Calculated properties

formula	symmetry	case	functional	remark	result
alpha-quartz germanium dioxide	#152	-	r2SCAN meta-GGA	-	strongest IR peak position 841 1/cm; intensity of the strongest infrared line 784 km/mol; total integrated IR intensity 1823 km/mol; highest polar longitudinal optical phonon frequency 965 1/cm
Sr2TaN3	Cmc21	-	r2SCAN meta-GGA	without LO-TO splitting	highest-frequency Γ mode without LO–TO splitting 885 1/cm
orthorhombic CrAg3F8	#21	-	r²SCAN+U	-	calculated bandgap 0.00 eV
hexagonal AlScCO	#186	absolute temperature 300 K	r2SCAN meta-GGA	-	κ_lat (a axis) 28 W/mK; LTC along the b-axis 28 W/mK; κ_ph ∥ c 24 W/mK
TmCuS2	Pnma	at 300 K	r2SCAN meta-GGA	-	κ_lat (a axis) 1.9 W/mK; LTC along the b-axis 2.6 W/mK; κ_ph ∥ c 1.8 W/mK
monoclinic ordered CuAlSe1.5S0.5	#5	absolute temperature 300 K	r2SCAN meta-GGA	-	50% quantile of the κ_L-weighted phonon frequency distribution 32 1/cm; 90% quantile of the κ_L-weighted phonon frequency distribution 59 1/cm
Lu2Ti2O7	C2/m	-	r2SCAN meta-GGA	-	phonon free energy at 50 K 67 meV atom⁻¹; phonon free energy at 100 K 65 meV atom⁻¹; phonon free energy at 200 K 55 meV atom⁻¹; phonon free energy at 298 K 38 meV atom⁻¹; phonon free energy at 600 K -52 meV atom⁻¹; phonon free energy at 1000 K -225 meV atom⁻¹
hexagonal Hg2Ca	#191	-	r2SCAN meta-GGA	-	superconducting T_c for a Coulomb pseudopotential of 0.10 0.58 K; superconducting T_c for a Coulomb pseudopotential of 0.16 0.16 K
tetragonal MoNaKO2F4	#129	-	HSE06 hybrid DFT	-	high-frequency dielectric constant 2.23; refractive index (RI) 1.49; birefringence 0.150; reflectivity below the band gap 0.039; electronic polarisability 10.2 Å³ per formula unit
monoclinic calcium aluminum pentahydride	#14	-	r2SCAN meta-GGA	-	low-frequency dielectric constant 10.9
tetragonal cerium fluorosulfide	#129	absolute temperature 600 K	r2SCAN meta-GGA	-	50% quantile of the κ_L-weighted phonon frequency distribution 66 1/cm; 90% quantile of the κ_L-weighted phonon frequency distribution 197 1/cm
triclinic Ag2BaGeSe3S	#1	holes	r²SCAN with spin–orbit coupling	The undoped crystal's own electrons and holes change the coefficient by 10 μV/K or more up to 10¹⁹ per cm³ at 900 K, and the second set's often at heavier doping and lower temperature too. Those values hang on the gap, and on giving electrons and holes the same relaxation time. r2SCAN usually makes a gap too narrow. HSE06 gives these bands a gap of 1.13 eV	thermopower at 600 K for a doping level of 1e+18 cm⁻³ 466 μV/K; thermopower at 600 K for a doping level of 1e+19 cm⁻³ 279 μV/K; thermopower at 600 K for a doping level of 1e+20 cm⁻³ 112 μV/K
orthorhombic lithium thioindate	#33	mobile electrons	r²SCAN with spin–orbit coupling	-	thermopower at 600 K for a doping level of 1e+18 cm⁻³ -448 μV/K; thermopower at 600 K for a doping level of 1e+19 cm⁻³ -254 μV/K; thermopower at 600 K for a doping level of 1e+20 cm⁻³ -96 μV/K
tetragonal Sn7Ir5	#107	-	r2SCAN meta-GGA	-	mean Ir on-site force constant 172 N/m; mean Sn on-site force constant 160 N/m
orthorhombic ordered Ba0.8Sr0.2S	#71	absolute temperature 300 K	r²SCAN+rVV10	-	median free path of the heat carriers 66 nm; κ-weighted median phonon speed 2.1 km/s; median relaxation time τ of the heat carriers 28 ps
cubic TiCa6O8	#225	holes	HSE06 with spin–orbit coupling	-	maximum PF/τ at 300 K 18 ×10¹⁰ W/(m K² s); maximum PF/τ at 600 K 33 ×10¹⁰ W/(m K² s); maximum PF/τ at 900 K 37 ×10¹⁰ W/(m K² s)